Calculated properties

amorphous In-Ga-Zn oxide (In:Ga:Zn = 1:3:2), Ga atom (bonded to 4 O at 1.84 to 1.94 Å), defect-free, quenched sample 3 | r²SCAN (remark: such values missed their lab check; a learned potential made the glass) | ⁷¹Ga C_Q 33.0 MHz | quadrupole asymmetry parameter η 0.17
AlN(0001) surface terminated by NH2 on three quarters of the top Al and by NH3 on the remaining quarter, reaction N-H* + Ru(PhEt)(Et-chd) → N-Ru(PhEt)(Et-chd·H)* (Ru(PhEt)(Et-chd) = (1-ethyl-1,4-cyclohexadiene)(ethylbenzene)ruthenium), 1.00 nm² surface unit cell | r²SCAN+rVV10 (remark: this method missed its lab check on barriers; a lower path may exist; the polar slab has an unscreened field) | ETS relative to the separated reactants 1.83 eV